DFT (r2SCAN) run on Mg3S4V (space group Pm-3m, #221) finished: net spin moment = 0.00 Bohr magnetons per atom
DFT (r2SCAN) run on FeNiSb2Zr2 (space group I-42d, #122) finished: net spin moment = 0.00 Bohr magnetons per atom
r2SCAN+U run on NaO6VW (space group F-43m, #216) finished: net spin moment = 0.00 Bohr magnetons per atom
hybrid DFT (HSE06) run on Al2SnTe (space group I-42d, #122) finished: net spin moment = 0.00 Bohr magnetons per atom
r2SCAN+D4 run on PTe2Zr2 (space group R-3m, #166) finished: net spin moment = 0.00 Bohr magnetons per atom
DFT (r2SCAN) run on Bi3ClS4 (space group R3m, #160) finished: net spin moment = 0.00 Bohr magnetons per atom
r2SCAN+rVV10 run on Ag2Te3 (space group R-3m, #166) finished: net spin moment = 0.00 Bohr magnetons per atom
DFT (r2SCAN) run on CaLaO2 (space group I41/amd) finished: net spin moment = 0.00 Bohr magnetons per atom
r2SCAN+U run on Mo2O6W (space group P4_2nm, #102) finished: net spin moment = 0.67 Bohr magnetons per atom
DFT (r2SCAN) run on YPd2Sb (space group Fm-3m) finished: net spin moment = 0.00 Bohr magnetons per atom
DFT (r2SCAN) run on B2MgNi3 (space group P6/mmm, #191) finished: net spin moment = 0.00 Bohr magnetons per atom
r2SCAN+U+rVV10 run on V2O3F2 (space group C2/m) (remark: the magnetic order is undecided) finished: net spin moment = 0.29 Bohr magnetons per atom
DFT (r2SCAN) run on Be2N2Zn (space group Cmc2_1, #36) finished: net spin moment = 0.00 Bohr magnetons per atom
DFT (r2SCAN) run on Ge5Te6 (space group Cc) finished: net spin moment = 0.00 Bohr magnetons per atom
r2SCAN+U run on K2O7V2Zn (space group P4_2/mnm, #136) finished: net spin moment = 0.00 Bohr magnetons per atom
DFT-PBEsol run on LaN2Ti (space group Pnma, #62) finished: net spin moment = 0.00 Bohr magnetons per atom